Simulation summary

Q: What does DFT-LDA give for tetragonal Co2NF [P-4m2, no. 115] (external pressure of 5 GPa)?
A: The density of states within about 0.2 eV of the Fermi energy is 0.443 states/eV per atom and the mean Fermi speed is 1.932 10⁵ m/s.

Q: What does DFT (PBE) give for TiNbMo2 [Imm2]?
A: The density of states within about 0.2 eV of the Fermi energy is 0.869 states/eV per atom and the mean Fermi speed is 4.164 10⁵ m/s.

Task: estimate the r2SCAN meta-GGA result for orthorhombic Ga4TeSeS2 [Fmm2, no. 42] (-1.5% uniaxial deformation along [001], cell otherwise fixed).
Answer: E_strain 0.713 meV/atom and applied uniaxial stress (σ > 0 for tension) -0.417 GPa

Q: What does PET-OMat-S (machine-learned potential) give for V5B2Si T2 phase (+2.4% uniaxial deformation along [100], cell otherwise fixed)?
A: The E_strain is 8.860 meV/atom and the applied uniaxial stress (σ > 0 for tension) is 10.39 GPa.